Simulation summary

Task: estimate the r2SCAN+rVV10 result for SnSiO3 (0001) (R-3).
Answer: IE (semilocal DFT) 4.58 eV and semilocal electron affinity χ = E_vac − EC 2.79 eV

Task: estimate the GGA-PBEsol result for CoLaSi (P4/nmm).
Answer: enthalpy of formation -0.72 eV per atom

Q: What does HSE give for AlNa2K3O4 (P1)?
A: The calculated band gap is 4.03 eV.

Q: What does HSE give for BiTlO2Cl2 (Pmma)?
A: The calculated band gap is 1.78 eV.

Task: estimate the r2SCAN+rVV10 result for K3TeCl (Pnma).
Answer: volume 38.1 Å3/atom

Q: What does r2SCAN+rVV10 give for GaZnTeI (P-3m1)?
A: The density is 5.21 g/cm^3, the signed distance to the hull of all other phases (positive above) is 89 meV/atom and the cohesive energy (E_coh) is 2.57 eV per atom.

Q: What does r²SCAN give for LiSi5BO12 (P2)?
A: The volume is 15.8 Å3/atom.

Q: What does r²SCAN give for marcasite FeS2 (1 1 0) (Pnnm) (spin-paired calculation) (remark: may be polar)?
A: The specific surface energy is 1.46 J m-2.